First-principles data

crystal; symmetry; system; theory; result
Pd3ZrGe2; Pmc21; hafnium dopant on a zirconium site (HfZr), substituted fraction x = 1/4; MS0; density of states within about 0.4 eV of the Fermi energy 0.520 states/eV per atom
MgCu2Zn6; C2/m; -; HISS; density of states within about 0.4 eV of the Fermi energy 0.204 states/eV per atom
Co3Cu4; R-3m; Ni substituting for Co (site 2 of 2), 8.33% Ni; PBEsol; "density of states within about 0.4 eV of the Fermi energy 0.916 states/eV per atom; spin polarisation of the electronic states near the Fermi level -58.09 %; net magnetic moment of the simulation cell (spin only) 17.41 μ_B; maximum local spin moment 1.606 μ_B"
Au7Ca; Fm-3m; neutral vacancy on the gold sublattice (VAu) (next to 12 Au), supercell of 32 atoms; HSE06; density of states within about 0.4 eV of the Fermi energy 0.290 states/eV per atom